Calculated properties

AlPtSr2O6 [R-3m] was studied in DFT-r2SCAN, where its d ln μ/d ln V of the magnetic moment μ equals 0.25 and its bulk modulus under hydrostatic loading equals 135 GPa. PtNi3 [P4/mmm] was studied in DFT-r2SCAN, where its d ln μ/d ln V of the magnetic moment μ equals 1.08 and its bulk modulus under hydrostatic loading equals 221 GPa. TiInNiS3 [P2_1/m] was studied in DFT-r2SCAN, where its d ln μ/d ln V of the magnetic moment μ equals 10.8 and its bulk modulus under hydrostatic loading equals 30.8 GPa. Within r²SCAN+U, V2AlO4 [I4_1/amd] is found to have a d ln μ/d ln V of the magnetic moment μ of 0.28 and a bulk modulus under hydrostatic loading of 215 GPa. Within DFT-r2SCAN, Ga2In5Sc4 [P2/m] is found to have a d ln μ/d ln V of the magnetic moment μ of -3.87 and a bulk modulus under hydrostatic loading of 72.4 GPa. Bi3Ca2Sr3 [P6_3/mcm] was studied in r²SCAN+rVV10, where its d ln μ/d ln V of the magnetic moment μ equals -0.15 and its bulk modulus under hydrostatic loading equals 32.5 GPa. Within DFT-r2SCAN, ZnMnLa2N [P4/mmm] is found to have a d ln μ/d ln V of the magnetic moment μ of 0.51 and a bulk modulus under hydrostatic loading of 78.8 GPa. WCo3 [Pm-3m] was studied in DFT-r2SCAN, where its d ln μ/d ln V of the magnetic moment μ equals 1.88 and its bulk modulus under hydrostatic loading equals 295 GPa.